1. Al3Sc (space group Pm-3m), dissolved Fe, rich limits set by the pure elements or spontaneous vacancies, ignoring other compounds: r²SCAN (remark: this method missed its lab check) Al-rich equilibrium activation enthalpy of diffusion via V_Al, with its most stable site as the zero of energy 3.02 eV, activation energy for Al-vacancy-mediated diffusion at equilibrium under Sc-rich conditions, referenced to the most stable site 2.37 eV